Simulation summary

## ZnCdAs2P2 in P1
HSE06 results
highest zone-centre vibration of the computed cell: 388.0 cm⁻¹
energy of mixing from CdAsP and ZnAsP in the I212121 structure: -1.639 meV/atom

## hexagonal WN2 (tungsten dinitride) in P-6m2, hexagonal
PBEsol results
highest zone-centre vibration of the computed cell: 1092 cm⁻¹

## monoclinic Hg2ZnSSe2 in Cm, monoclinic
r2SCAN results
highest zone-centre vibration of the computed cell: 265.9 cm⁻¹

## Ba2I3Br in P-4m2
rVV10 results
highest zone-centre vibration of the computed cell: 101.8 cm⁻¹
energy of mixing from BaI2 and BaBr2 in the Fm-3m structure: 18.08 meV/atom

## triclinic ZnInGaTe2S2 in P1, triclinic
PBEsol results
highest zone-centre vibration of the computed cell: 318.3 cm⁻¹
energy of mixing from ZnInGaTe4 and ZnInGaS4 in the I-4 structure: 20.28 meV/atom
hole mass (harmonic mean over directions): 0.220 m_e

## AcY2Tl3Te6 in C2/m
PBEsol results
highest zone-centre vibration of the computed cell: 158.0 cm⁻¹
energy of mixing from AcTlTe2 and YTlTe2 in the R-3m structure: 8.386 meV/atom

## orthorhombic BaO2 (barium peroxide) in Cmcm, orthorhombic
PBEsol results
highest zone-centre vibration of the computed cell: 892.0 cm⁻¹

## orthorhombic CaCo2Ge2 in Fmmm, orthorhombic
MACE-MPA-0 (machine-learned potential) results
highest zone-centre vibration of the computed cell: 269.7 cm⁻¹

## SnGe7 in I-42m
GFN1-xTB (tight binding) results
highest zone-centre vibration of the computed cell: 178.6 cm⁻¹

## tetragonal AgAuCdGeTe4 in I-4, tetragonal
PBEsol results
highest zone-centre vibration of the computed cell: 203.9 cm⁻¹
energy of mixing from Ag2CdGeTe4 and Au2CdGeTe4 in the I-4 structure: 0.100 meV/atom

## tetragonal V2MnOs2 in I4mm, tetragonal
PET-OMat-S (machine-learned potential) results
highest zone-centre vibration of the computed cell: 290.9 cm⁻¹
energy of mixing from V2Mn3 and V2Os3 in the I4/mmm structure: -64.06 meV/atom

## tetragonal ordered Mg0.5Cd0.5Se in P-4m2, tetragonal
r2SCAN results
highest zone-centre vibration of the computed cell: 288.4 cm⁻¹
energy of mixing from MgSe and CdSe in the F-43m structure: 1.593 meV/atom

## NaLiCl2 in Amm2
PBEsol results
highest zone-centre vibration of the computed cell: 285.9 cm⁻¹

## HfZrSSe2Te in P1
r2SCAN+D3(BJ) results
highest zone-centre vibration of the computed cell: 295.0 cm⁻¹
energy of mixing from Zr2SSe2Te and Hf2SSe2Te in the Pm structure: 0.245 meV/atom

## orthorhombic K4H3Br in Pmmm, orthorhombic
r2SCAN results
highest zone-centre vibration of the computed cell: 665.9 cm⁻¹

## rhombohedral NaScCu2Cl6 in R-3, rhombohedral
HSE06 results
highest zone-centre vibration of the computed cell: 302.1 cm⁻¹

## orthorhombic Mg4BiSbAs2O12 in Amm2, orthorhombic
r2SCAN results
highest zone-centre vibration of the computed cell: 959.1 cm⁻¹

## orthorhombic SrAl2S2Se2 in Cccm, orthorhombic
HSE06 results
highest zone-centre vibration of the computed cell: 487.5 cm⁻¹

## Rh4Sn7Pb in P-43m
r2SCAN results
highest zone-centre vibration of the computed cell: 182.1 cm⁻¹
energy of mixing from RhSn2 and RhPb2 in the Fm-3m structure: 6.853 meV/atom

## orthorhombic RuAu in Fddd, orthorhombic
PET-OMat-S (machine-learned potential) results
highest zone-centre vibration of the computed cell: 199.7 cm⁻¹

## tetragonal LaFeMoC2 in I-4m2, tetragonal
r2SCAN results
remark: doubtful
highest zone-centre vibration of the computed cell: 574.1 cm⁻¹

## rhombohedral NiO (nickel oxide) in R-3m, rhombohedral, -2.25% uniaxial strain along [11-20]
HSE06 results
highest zone-centre vibration of the computed cell: 562.0 cm⁻¹
largest spin moment on one atom: 1.697 μB
energy relative to the unstrained cell: 4.003 meV/atom
uniaxial stress, positive in tension: -6.178 GPa
expt.: unstrained NiO (rhombohedral, R-3m): ordered moment = 2 μB (for Ni, neutron diffraction)

## stannite Cu2HgSnSe4 in I-42m, tetragonal
MACE-MPA-0 (machine-learned potential) results
highest zone-centre vibration of the computed cell: 201.7 cm⁻¹

## tetragonal BeSe (beryllium selenide) in P42/mnm, tetragonal
PBEsol results
highest zone-centre vibration of the computed cell: 566.2 cm⁻¹